MACE-MPA-0 (machine-learned potential) run on FeMoV2 (space group Fm-3m) finished: bulk modulus K = 273 GPa
DFT-PBEsol run on Ga3SrSi (space group I4mm) finished: E_f = -0.38 eV/atom